DFT results

- bare (111) face of copper, reaction C6H9* + H2O → hexyne + OH* at a full inhibitor layer of 3-hexyne (bound by hexyne → C6H9* + ½ H2; 2.7 per nm²), lateral cell area: 1.48 nm²: r2SCAN+rVV10 (remark: this method missed its lab check on layers' densities and losses) reaction energy before product desorption, relative to the separated reactants -1.06 eV, reaction energy including product desorption, relative to the separated reactants 0.67 eV, energy of desorption of the volatile product 1.73 eV
- bare (0001) face of ruthenium, reaction [C4H9S]* + AlCl3 → Cl* + [C4H9S]AlCl2 at a full inhibitor layer of butanethiol (bound by BuSH → C4H9S* + ½ H2; 5.7 per nm²), lateral cell area: 1.57 nm²: r2SCAN+rVV10 (remark: not checked against measurements) reaction energy before product desorption, relative to the separated reactants 0.48 eV
- bare TiN(100), reaction [C6H5N]H* + MoF6 → [C6H5N]MoF5* + HF at a full inhibitor layer of aniline (bound by aniline → C6H6N* + ½ H2; 4.5 per nm²), 1.78 nm² cell: optB88-vdW//r2SCAN+rVV10 (remark: not checked against measurements) reaction energy before product desorption, relative to the separated reactants 0.04 eV, reaction energy including product desorption, relative to the separated reactants -0.32 eV
- surface reaction AlH(CH<sub>3</sub>)Cl_ads → Al(CH<sub>3</sub>)Cl_ads + H_ads on NiAl(110), Al/Ni termination: r2SCAN+rVV10//rev-vdW-DF2 (remark: this method puts whole depositions too far uphill) reaction energy E<sub>rxn</sub>, non-interacting separate adsorbates -0.12 eV
- ZnI* → Zn* + I* on Mo(110): RPBE//rev-vdW-DF2 (remark: this method puts whole depositions too far uphill; a bond is so stretched that an adsorbate may be little more than its pieces) reaction energy E<sub>rxn</sub>, non-interacting separate adsorbates -0.27 eV
- amorphous Si3N4 with 4.3 NH2 and 4.3 NH per nm², reaction N-H* + MoO2Cl2 → N-MoO2Cl* + HCl at a full inhibitor layer of butyltrihydroxysilane (bound by Si(nBu)(OH)3 + NH2* → SiC4H11O3* + NH3; 3.4 per nm²), less one molecule per cell,, 1.16 nm² cell: rev-vdW-DF2//r2SCAN+rVV10 (remark: not checked against measurements; its edge-sharing tetrahedra may be unusually reactive; one patch of a glass that a learned potential made; the reference layer relaxed to a lower form; the separated products may be too high; the slab has a lower form) reaction energy including product desorption, relative to the separated reactants 0.06 eV
- bare Co(0001), reaction EtOH → C2H5O* + H* (by C-H scission; EtOH = ethanol), 0.84 nm² cell: optB88-vdW//r2SCAN+rVV10 (remark: not checked against measurements) reaction energy before product desorption, relative to the separated reactants -0.42 eV
- the reaction Al(C2H5)Br2* → Al(C2H5)Br* + Br* on Al-terminated Al3Ta(110): rev-vdW-DF2 (remark: this method puts whole depositions too far uphill) reaction energy E<sub>rxn</sub>, non-interacting separate adsorbates 0.37 eV
- F-terminated amorphous Al<sub>2</sub>O<sub>3</sub> (7.2 F nm⁻²), reaction MoO2Cl2 → MoO2Cl* + Cl* at a full inhibitor layer of aniline (bound by aniline → aniline*; 0.9 per nm²), lateral cell area: 1.11 nm²: rev-vdW-DF2//r2SCAN+rVV10 (remark: not checked against measurements; in the adsorbed product the ligand only bridges to the surface; one patch of a glass that a learned potential made; the slab has a lower form) reaction energy before product desorption, relative to the separated reactants -0.38 eV
- the reaction Ti(N(CH3)2)2Cl2* + AlH3* → Ti(N(CH3)2)2Cl* + AlH3Cl* on Al-terminated γ-TiAl(110): optB88-vdW//rev-vdW-DF2 (remark: this method puts whole depositions too far uphill; a bond is so stretched that an adsorbate may be little more than its pieces) reaction energy E<sub>rxn</sub>, non-interacting separate adsorbates -0.35 eV
- the reaction Hf(NH)I2* → Hf(NH)I* + I* on Hf/N-terminated HfN(100): RPBE//rev-vdW-DF2 (remark: this method puts whole depositions too far uphill; the program warned about an electronic state) reaction energy E<sub>rxn</sub>, non-interacting separate adsorbates -0.21 eV
- otherwise clean GaAs(001)-β2(2×4), reaction PH2* → PH* + H* (decomposition of an adsorbed fragment; the group's H moves to a surface As atom that is three or more bonds from its site, and its P atom bonds to a surface Ga atom that is two bonds from its site) at a threefold atom at the trench's edge and the dimer atom that it bears (Ga-PH2 and As-H), 2.55 nm² cell: r2SCAN+rVV10 (remark: not checked against measurements) net energy change on reaction, ΔE 0.81 eV
- the reaction TaH2* + H* → TaH* + H2* on Si-terminated TaSi2(10-12): r2SCAN+rVV10//rev-vdW-DF2 (remark: this method puts whole depositions too far uphill; the surface itself rearranges) reaction energy E<sub>rxn</sub>, non-interacting separate adsorbates 1.05 eV
- reaction Al(Me-amd)* → Al* + Me-amd* on Al-terminated θ-CuAl2(001) precovered with 10.9 Al per nm², 1.46 nm² cell, Me-amd: N,N'-dimethylacetamidinate: RPBE//rev-vdW-DF2 (remark: this method puts whole depositions too far uphill; the surface itself rearranges; an adsorbed state may be short-lived) reaction energy E<sub>rxn</sub>, non-interacting separate adsorbates 0.08 eV
- amorphous HfO<sub>2</sub> with 6.7×10¹⁴ OH/cm², reaction Hf(NMe2)4 → HfC8H24N4(H)* (in which the surface's O-H bond parts, with what it took from the surface in brackets; Hf(NMe2)4 = tetrakis(dimethylamido)hafnium) at a full inhibitor layer of (dimethylamino)trimethylsilane (bound by SiMe3(NMe2) + H* → SiC3H9* + C2H7N; 2.5 per nm²), less one molecule per cell,, lateral cell area: 1.19 nm²: r2SCAN+rVV10 (remark: not checked against measurements; one patch of a glass that a learned potential made) reaction energy before product desorption, relative to the separated reactants -1.45 eV
- otherwise clean Si0.5Ge0.5(001)-2×1, strained to the lattice of Si (−2.0%), reaction SiH2Cl* → SiHCl* + H* (decomposition of an adsorbed fragment; the group's H moves to a surface Si atom that is two bonds from its site, and its Si atom bonds to a surface Ge atom that is two bonds from its site) at the two atoms of one dimer (Si-SiH2Cl and Si-Cl), 2.36 nm² cell: rev-vdW-DF2//r2SCAN+rVV10 (remark: not checked against measurements; one random arrangement of the alloy) ΔE to the best-site product found -0.47 eV